Computed values

Ca3Y3Ni4Al6O24(02-21) surface [R-3c, No. 167] / DFT-r2SCAN (remark: may be polar) / E_surf 1.56 J/m2
MnIr4Ga(0001) surface [P-3m1, No. 164] / DFT-r2SCAN / E_surf 1.69 J/m2
Heusler Ni2FeSn(311) surface / DFT-r2SCAN / E_surf 1.75 J/m2
In3Ti2S8(211) surface [Imm2, No. 44] / DFT-r2SCAN (remark: may be polar) / E_surf 0.32 J/m2
HfTi2(10-12) surface [P6/mmm, No. 191] / DFT-r2SCAN / E_surf 2.12 J/m2
Cu2AuAsS4(211) surface [I-42m, No. 121] / r2SCAN+rVV10 / E_surf 0.44 J/m2
BaTi2Bi2(001) surface [I4/mmm, No. 139] / DFT-r2SCAN / E_surf 0.53 J/m2
MgB6H5(011) surface [Imma, No. 74] / DFT-r2SCAN / E_surf 0.24 J/m2